Computed values

r²SCAN run on hexagonal Ti5Si3 (titanium silicide) [P63/mcm, no. 193], vacancy-mediated Li diffusion, substituting for Ti, as a complex with a vacant Ti site finished: magnetic moment of Li (in the lowest state) = 0.0 μB, relaxation volume (in the lowest state) = -8.6 Å³, shortest Li-Ti distance (in the lowest state) = 2.56 Å, shortest Li-Si distance (in the lowest state) = 2.59 Å